DFT results

crystal & system & theory & remark & result \\
\hline
amorphous Si$_3$N$_4$ with 4.3 × 10¹⁴ F/cm² and 4.3 × 10¹⁴ NH/cm² & reaction F* + Hf(NMe2)4 → NMe2* + HfF(NMe2)3 (Hf(NMe2)4 = tetrakis(dimethylamido)hafnium), cell footprint 1.16 nm² & rev-vdW-DF2//r²SCAN+rVV10 & r2SCAN+rVV10 missed its lab check on barriers; its edge-sharing tetrahedra may be unusually reactive; one patch of a glass that a learned potential made; the slab has a lower form & energy barrier with respect to the adsorbed state 1.02 eV; transition-state energy relative to the separated reactants -0.16 eV \\
otherwise Br-passivated Si(001)-2×1 surface & reaction BH3(g) → BH2* + H* (dissociative adsorption) at the two atoms of one dimer (bare Si and bare Si), cell cross-section 2.36 nm² parallel to the surface & HSE06-D3(BJ)//r²SCAN+rVV10 & r2SCAN+rVV10 missed its lab check on barriers; a higher saddle may lie on the way; the saddle covers only a later part of the step & reaction barrier referenced to the starting point of the path 0.04 eV; transition-state energy relative to the separated reactants -2.23 eV; barrier for the reverse reaction 0.04 eV \\
Ru (0001), bare & reaction Mo(MeCp)(CO)2(NO) → Mo(MeCp)(CO)(NO)* + CO* (Mo(MeCp)(CO)2(NO) = dicarbonyl(methylcyclopentadienyl)(nitrosyl)molybdenum), cell footprint 1.01 nm² & rev-vdW-DF2//r²SCAN+rVV10 & r2SCAN+rVV10 missed its lab check on barriers; a structure isn't fully relaxed & energy barrier with respect to the adsorbed state 0.50 eV; transition-state energy relative to the separated reactants -3.79 eV \\
otherwise H-terminated 4H-SiC(0001) with bilayer steps & reaction C2H2(g) → C2H2* (addition to dangling bonds; one C atom bonds to the bare site) at a bare C atom at a step's edge, neighbouring C site occupied by H, cell area 2.62 nm² & ωB97M-V//r²SCAN+rVV10 & r2SCAN+rVV10 missed its lab check on barriers & activation energy with respect to the adsorbed reactant 0.45 eV; transition-state energy relative to the separated reactants 0.21 eV; barrier for the reverse reaction 1.10 eV; overall energy barrier (largest rise from any state to a later one) 0.45 eV \\
clean InP(110) & reaction Zn(CH3)2(g) → ZnCH3* + CH3* (dissociative adsorption; ZnCH3 goes to the P atom and CH3 to the In atom) at two bonded surface atoms (bare In and bare P), 1.47 nm² cell & RPBE//r²SCAN+rVV10 & r2SCAN+rVV10 missed its lab check on barriers & activation energy with respect to the adsorbed reactant 0.08 eV; transition-state energy relative to the separated reactants 0.40 eV; barrier for the reverse reaction 0.76 eV; overall energy barrier (largest rise from any state to a later one) 0.40 eV \\
(001)-(2×1) surface of Ge, clean away from the reaction site & reaction Br* + H* → HBr(g) (recombinative desorption) at neighbouring atoms of two dimers in one row (Ge-Br and Ge-H), cell cross-section 2.56 nm² parallel to the surface & r²SCAN+rVV10 & this method missed its lab check on barriers; no saddle was found & activation energy 1.97 eV \\
bare Ag(111) facet & reaction MoO2Cl2 → MoO2Cl* + Cl* (dissociative adsorption), cell cross-section 1.15 nm² parallel to the surface & rev-vdW-DF2//r²SCAN+rVV10 & r2SCAN+rVV10 missed its lab check on barriers; the saddle may be that of another motion & reaction barrier referenced to the starting point of the path 0.10 eV; transition-state energy relative to the separated reactants -0.42 eV; barrier for the reverse reaction 0.07 eV; overall energy barrier (largest rise from any state to a later one) 0.12 eV \\
bare TiN(100) & reaction [C4H10O3Si]H* + MoCl5 → [C4H10O3Si]MoCl4* + HCl at a full inhibitor layer of butyltrihydroxysilane (bound by Si(nBu)(OH)3 → SiC4H11O3* + ½ H2; 5.6 per nm²), 1.78 nm² cell & rev-vdW-DF2//r²SCAN+rVV10 & not checked against measurements; from a constrained structure, not a true saddle; its electronic state is in doubt; the adsorbed precursor is ionized, so this holds only at about one per cell & energy barrier with respect to the adsorbed state 5.62 eV \\
otherwise clean Ge(001)-2×1, with one C atom as the first atom's partner in its dimer & reaction H* + H* → H2(g) (recombinative desorption) at neighbouring atoms of two dimers in one row (Ge-H and Ge-H), 2.56 nm² cell & r²SCAN+rVV10 & this method missed its lab check on barriers; a spin crossing wasn't calculated & activation energy 1.64 eV \\
geminal-silanol-terminated α-quartz SiO$_2$(0001) (9.7 OH nm⁻²) & etch step (*O)2SiF2 + FNO(g) → (*O)SiF3 + *ONO (FNO breaking the Si-O back bond), computational cell spanning 1.44 nm² in the surface plane & HSE06-D3(BJ)//r²SCAN+rVV10 with a CCSD(T) cluster correction & r2SCAN+rVV10 missed its lab check on barriers; a lower path may exist & reaction barrier measured from the adsorbed initial state 1.07 eV; transition-state energy relative to the separated reactants 0.72 eV; reverse activation barrier 0.21 eV \\
H/GaN(0001) & reaction GaCl3(g) + H* → GaCl2* + HCl(g) (exchange with a surface group; the molecule's Cl atom bonds to the surface group's H atom, and the rest of the molecule stays on the surface) at a surface Ga atom, H coverage of 3/4 monolayer, surface supercell of 1.05 nm² & r²SCAN+rVV10 & not checked against measurements; a lower path may exist & activation energy with respect to the adsorbed reactant 1.62 eV; transition-state energy relative to the separated reactants -0.06 eV; E$_b$,rev referenced to the adsorbed products 1.18 eV \\
adsorbate-free Si$_{0.5}$Ge$_{0.5}$(100) with p(2×2) dimer buckling & reaction PH2(tBu) → PH(tBu)* + H* (PH2(tBu) = (tert-butyl)phosphine), cell footprint 1.22 nm² & HSE06-D3(BJ)//r²SCAN+rVV10 & r2SCAN+rVV10 missed its lab check on barriers; a lower path may exist; one random arrangement of the alloy & energy barrier with respect to the adsorbed state 1.02 eV; transition-state energy relative to the separated reactants -0.96 eV \\
a-HfO$_2$ (6.7 OH/nm²) & reaction Hf(NEtMe)4 → HfC12H32N4(H)* (in which the surface's O-H bond parts, with what it took from the surface in brackets; Hf(NEtMe)4 = tetrakis(ethylmethylamido)hafnium) at a full inhibitor layer of acetylacetone (enol) (bound by Hacac + OH* → C5H7O2* + H2O; 3.3 per nm²), cell footprint 1.19 nm² & HSE06-D3(BJ)//r²SCAN+rVV10 & not checked against measurements; crowded by its periodic images; one patch of a glass that a learned potential made & energy barrier with respect to the adsorbed state 1.55 eV \\
W (110), bare & reaction HfI4 → HfI3* + I*, cell footprint 1.13 nm² & rev-vdW-DF2//r²SCAN+rVV10 & r2SCAN+rVV10 missed its lab check on barriers & energy barrier with respect to the adsorbed state 0.22 eV; transition-state energy relative to the separated reactants -4.70 eV \\
Cu$_2$O(100) slab with 5.6 bridge-bonded OH per nm² (native Cu oxide model) & reaction O-H* + Hf(NO3)4 → O-Hf(NO3)3* + HNO3, cell footprint 1.43 nm² & rev-vdW-DF2//r²SCAN+rVV10 & r2SCAN+rVV10 missed its lab check on barriers & energy barrier with respect to the adsorbed state 0.46 eV; transition-state energy relative to the separated reactants -0.97 eV \\
amorphous MoO$_3$ with an OH density of 4.1 nm⁻², as a model of native Mo oxide & reaction MoO2Br2 → MoO2Br* + Br*, cell footprint 1.46 nm² & rev-vdW-DF2//r²SCAN+rVV10 & r2SCAN+rVV10 missed its lab check on barriers; from a constrained structure, not a true saddle; one patch of a glass that a learned potential made & energy barrier with respect to the adsorbed state 0.47 eV; transition-state energy relative to the separated reactants -0.33 eV \\